Simulation summary

Hf2ZrTa2Fe2Os5Ir3Al5 [C2, No. 5] by DFT-HSE06 -> theoretical minimum vertical gap between the valence and conduction bands 1.38 eV, theoretical E_gap with SO coupling 1.20 eV